{"formula": "AlIn5P6", "sg": "P-4m2", "xc": "PBEsol", "c13 [GPa]": 55.14, "c33 [GPa]": 98.01, "c44 [GPa]": 44.98, "VRH Poisson's ratio": 0.291, "theoretical Vickers hardness (H_v, empirical model) [GPa]": 5.140, "aggregate compressional wave velocity V_P [km s⁻¹]": 5.093}